Calculated properties

Ge2 Pt2 Sm1 (space group P4/nmm) by r2SCAN → color coordinate L* 73, redness (a*) 10, b* 8, chroma C* 13